Computed values

crystal	symmetry	case	functional	remark	computed band gap [eV]	lab value
MgVAsO2F8	Cm	-	SCAN	-	2.50	-
K₄PdP₂S₈	No. 2	-	B3LYP	-	3.17	-
cesium gold iodide Cs₃Au₂I	No. 71	-	HSE06	-	3.24	-
cesium lead bromide Cs₂PbBr₄	No. 12	(010) biaxial strain, ε = +1%	r2SCAN+rVV10	-	3.27	-
tin(IV) oxide (SnO₂)	No. 1	-	mTASK	-	4.12	SnO2 (phase not stated): band gap 3.6 eV (macroscopic bulk)
barium beryllium silicide BaBeSi	No. 62	-	HSE06	-	0.00	-
Ga₃NP₂	No. 186	-	PBEsol+D3(BJ)	-	0.00	-
half-Heusler ScAuSn	-	-3% [001] uniaxial strain	HSEsol	doubtful: the gap is so narrow that the bands may be crossed or inverted	0.14	-
gallium(II) oxide (GaO)	No. 71	-	mBEEF	-	2.37	-
Ge₄F₄I₃Br	No. 8	-	optB88-vdW	-	2.50	-
B₇NAs₆	No. 119	-	GW (G0W0 from r2SCAN)	-	0.97	-
CaMgSe2	P4/mmm	-	PBEsol	-	1.31	-